With ωB97X-D3(BJ), we obtain for the gas-phase protolysis Ni(CH2CHCH2)Cp + HI → Ni(CH2CHCH2)I + CpH a Δ_rS(298 K, 1 bar) of 43.2 J/(mol K) and a zero-point energy correction to the reaction enthalpy of 10.5 kJ mol⁻¹. With ωB97X-D3(BJ), we obtain for RhCl3 + SiH2 → Rh(SiH2Cl)Cl2 (insertion, gas phase) (remark: a ground state's spin is unsure) a Δ_rS(298 K, 1 bar) of -141.2 J/(mol K) and a zero-point energy correction to the reaction enthalpy of 17.8 kJ mol⁻¹. With ωB97X-D3(BJ), we obtain for the gas-phase reaction Ru(C2H5)Cp(CO)2 + Si(OH)(NH2)3 → Ru(OSi(NH2)3)Cp(CO)2 + C2H6 (second reactant: a molecular model of a silanol on nitride; surface modeled: silicon nitride) a Δ_rS(298 K, 1 bar) of -33.7 J/(mol K) and a zero-point energy correction to the reaction enthalpy of -1.6 kJ mol⁻¹. With ωB97X-D3(BJ), we obtain for the homogeneous gas reaction in which MoBr4 and AlH(CH3)2 swap ligands to yield MoHBr3 and Al(CH3)2Br a Δ_rS(298 K, 1 bar) of 18.6 J/(mol K) and a zero-point energy correction to the reaction enthalpy of 2.6 kJ mol⁻¹.